Simulation summary

compound & symmetry & system & method & mean transverse strain [%] \\
\hline
Na$_{2}$Sc$_{2}$As$_{2}$O & I4/mmm & +3.6% uniaxial deformation along [001] & r2SCAN & -0.280 \\
La$_{2}$PdPtGe$_{2}$N$_{2}$ & P-4m2 & -0.8% uniaxial deformation along [110] & r2SCAN & 0.249 \\